DFT results

SiCl4 adsorbed on Ni/Si-terminated NiSi(111) precovered with 2.6 Si per nm², 1.16 nm² cell by rev-vdW-DF2 → net adsorbate charge (Bader partitioning of the electron density) -0.04 e, adsorption-induced work function shift Δφ -0.12 eV, highest unscaled harmonic adsorbate frequency ω_max 593 cm^-1